First-principles data

When BaCaZr₂O₆ (space group P4/mmm, no. 123) is calculated with LAK, the calculated lowest direct bandgap is 4.292 eV. When Mg$_3$N$_4$Sc$_2$ (space group C2/c) (with the lattice vectors of Mg$_3$Al$_2$N$_4$) is calculated with GGA-PBE, the avg. NN distance r$_{NN}$ is 1.986 Å and the average of the 4 shortest interatomic distances from the Sc site is 2.032 Å. We ran PET-MAD-S 1.6 (machine-learned potential) on OZr$_3$ (space group R32) (shear strain of +2.25% between the [0001] and [1-100] directions) and found that its E$_{strained}$ − E$_{unstrained}$ is 2.097 meV atom⁻¹ and its τ$_{shear}$ is 1.599 GPa. We ran GGA-PBE on CrN$_3$NbV (space group P-62c) and found that its mean density of states in a window of roughly ±0.4 eV centred on E$_F$ is 0.402 states/eV per atom, its spin polarisation in the vicinity of the Fermi level is 48.71 %, its highest spin magnetic moment among all atomic sites is 1.478 Bohr magnetons and its relative energy vs. P-6 ordering is -3.942 meV atom⁻¹. We ran PET-MAD-S 1.6 (machine-learned potential) on L10 CuNi (space group P4/mmm) (uniaxially strained by +3% along [100], zero transverse strain) and found that its lowest zone-center optical phonon frequency (negative if imaginary) is 200.7 cm⁻¹. We ran LDA on LiNaSe (space group F-43m) (-1.5% (001) biaxial strain) and found that its effective mass of electrons is 0.25 m_0. We ran vdW-DF2 on P$_2$SbTi$_2$ (space group P6$_3$/mmc) (remark: doubtful) and found that its mean density of states in a window of roughly ±0.2 eV centred on E$_F$ is 0.289 states/eV per atom. When InAlBi2 (space group R-3m) (+3% uniaxial strain along [0001], other dimensions held) is calculated with GGA-PBE, the avg. NN distance r$_{NN}$ is 3.047 Å, the shortest Al–neighbor distance in the first coordination shell is 2.970 Å and the longest Al bond length in the first coordination shell is 2.970 Å.